Crystal & Symmetry & Case & Functional & Remark & Result & measured \\
\hline
CsLiCdO2 & P-1 & (010) surface, 11.2 Å film & HSEsol & - & theoretical band-gap energy 2.57 eV & - \\
tetragonal Pt$_{7}$AlGe$_{2}$ & I4/mmm & - & LDA & doubtful: it includes the strain energy of another functional's geometry & E$_{f}$ -0.46 eV atom⁻¹ & - \\
hexagonal AuIn & P6$_{3}$/mmc & (10$\bar{1}$0) surface plane, 11.2 Å thick layer & HISS+SOC & - & WF 4.11 eV & - \\
tetragonal Sc$_{3}$IrRhSn & I4/mmm & - & PBEsol & - & volume per atom 18.2 Å³ per atom & - \\
hexagonal LiBaAs & P$\bar{6}$m2 & point defect Y$_\text{Ba}$, sublattice concentration 1/8 & LDA & doubtful: it includes the strain energy of another functional's geometry & substitution energy E$_{sub}$ 0.80 eV & - \\
tetragonal Li$_{2}$TlAsS$_{4}$ & I$\bar{4}$2m & (100) surface plane, 16.5 Å thick layer & r2SCAN & - & ionization potential (IP) 6.18 eV & - \\
cubic SrLaCoH$_{6}$ & F$\bar{4}$3m & (110) surface plane, 7.7 Å thick layer & PBEsol+SOC & doubtful & magnetic moment per atom 0.11 μB/atom & - \\
tetragonal VPd & P4/nmm & - & LAK & - & near-Fermi-level density of states (DOS, window half-width ≈ 0.4 eV) 0.934 states/eV per atom & - \\
trigonal Ge$_{5}$Si$_{5}$C$_{2}$ & P3m1 & point defect V$_\text{Si}^{×}$ (next to 4 Si), supercell size: 36 atoms, reference: pure elements & LDA & doubtful: it includes the strain energy of another functional's geometry & formation energy 2.32 eV & - \\
hexagonal ZrAuIn & P6$_{3}$/mmc & (11$\bar{2}$0) surface plane, 9.6 Å thick layer & PBEsol & - & specific surface energy 1.32 J m-2 & - \\
tetragonal Mn$_{3}$PtN & P$\bar{4}$m2 & point defect O$_\text{i}^{×}$, periodic cell with 40 atoms & PBEsol & - & near-Fermi-level density of states (DOS, window half-width ≈ 0.4 eV) 0.840 states/eV per atom; spin polarisation in the vicinity of the Fermi level 8.56 %; total spin moment m$_{s}$ of the cell 1.656 μ_B; maximum spin magnetic moment on a single atom 2.734 μ_B & - \\
hexagonal Sc$_{3}$RuCoAl$_{3}$Ga & P$\bar{6}$ & - & optPBE-vdW & - & theoretical band-gap energy 0.00 eV & - \\
SnPt2Se6 & P-31m & sheet, 2 layers & HSE06+D3 & - & electron effective mass m* 0.78 m0 & - \\
monoclinic Hf$_{3}$SnSe$_{8}$ & P2/m & 2D form, 1L & SCAN+rVV10 & - & cleavage energy E$_{cl}$ 0.25 J m-2 & - \\
trigonal TaMo$_{5}$ & P$\bar{3}$m1 & (10$\bar{1}$0) surface plane, 7.7 Å thick layer & HSEsol+SOC & - & theoretical band-gap energy 0.00 eV & - \\
FeZnO3 & R-3 & Ga substituting for Zn, 1 in 8 & r2SCAN & doubtful: the cells may differ in a second way, such as a distortion that only some of them made, so their differences needn't come from the stated change & near-Fermi-level density of states (DOS, window half-width ≈ 0.4 eV) 0.230 states/eV per atom & - \\
monoclinic Ca$_{5}$MnP$_{4}$ & Cm & (010) surface plane, 4.0 Å thick layer & HSE06 & not the ground state & maximum spin magnetic moment on a single atom 4.294 μ_B & - \\
tetragonal MgSc$_{2}$Hf & P4/mmm & point defect Hf$_\text{Mg}^{×}$, supercell size: 48 atoms, reference: pure elements & HSE06 & doubtful: it includes the strain energy of another functional's geometry & formation energy 1.53 eV & - \\
hexagonal Ta$_{2}$Ni$_{3}$Ge & P6$_{3}$/mmc & - & HSE06 & - & theoretical band-gap energy 0.00 eV & - \\
orthorhombic Mo$_{2}$C & Pnnm & (010) surface plane, 5.2 Å thick layer & r2SCAN & - & WF 3.63 eV & Mo2C (phase not stated): work function = 4.74 eV \\
Fe$_{2}$Pd$_{3}$Ni & - & film with its surfaces parallel to the (100) planes, ~12 Å thick ({112} of the parent tetragonal lattice), outermost Fe replaced by Co & r2SCAN & doubtful: the cell isn't fully relaxed & magnetic moment per atom 1.30 μB/atom & - \\
orthorhombic WMoS$_{3}$Se & Pmc2$_{1}$ & point defect Sb$_\text{S}$ (site 3 of 3), sublattice concentration 1/12 & r2SCAN & doubtful: it includes the strain energy of another functional's geometry & substitution energy E$_{sub}$ 2.60 eV & - \\
orthorhombic NiPdAuZn & Pmmm & - & HISS & doubtful: the cell isn't fully relaxed & theoretical band-gap energy 0.00 eV & - \\
tetragonal TiNbAu & P4/nmm & - & r²SCAN+SOC & - & near-Fermi-level density of states (DOS, window half-width ≈ 0.4 eV) 0.860 states/eV per atom & - \\
cubic ScAuAgGa & F$\bar{4}$3m & (110) surface plane, 6.9 Å thick layer & r2SCAN & - & mean nearest-neighbour (NN) spacing 2.726 Å; vertical distance between the film's topmost and bottommost nuclei 5.353 Å; shortest nearest-neighbor distance 2.695 Å & - \\
ZrPtIn & F-43m & - & r²SCAN+SOC & - & near-Fermi-level density of states (DOS, window half-width ≈ 0.4 eV) 1.159 states/eV per atom & - \\
YFe4Ni8 & C2/m & - & r²SCAN+rVV10 & - & near-Fermi-level density of states (DOS, window half-width ≈ 0.4 eV) 0.786 states/eV per atom; spin polarisation in the vicinity of the Fermi level -57.71 %; maximum spin magnetic moment on a single atom 2.903 μ_B & - \\
orthorhombic LaAu$_{3}$Al$_{3}$ & Pmmn & - & HSE06 & - & near-Fermi-level density of states (DOS, window half-width ≈ 0.4 eV) 0.344 states/eV per atom & - \\
tetragonal CaYPt$_{2}$ & P4/mmm & (110) surface plane, 12.2 Å thick layer & vdW-DF-C09 & doubtful: it includes the strain energy of another functional's geometry & specific surface energy 1.36 J m-2 & - \\
β-cristobalite SiO2 & I-42d & Bi substituting for Si, 12.5% Bi & r2SCAN & - & total spin moment m$_{s}$ of the cell 1 μ_B; maximum spin magnetic moment on a single atom 0.167 μ_B & - \\
tetragonal NbZnGa & P4/nmm & (100) surface plane, 5.5 Å thick layer & r²SCAN+SOC & doubtful & near-Fermi-level density of states (DOS, window half-width ≈ 0.2 eV) 0.601 states/eV per atom & - \\
ZrTi2Nb6 & C2/m & - & HSE06 & doubtful: it includes the strain energy of another functional's geometry & E$_{f}$ 0.08 eV atom⁻¹ & - \\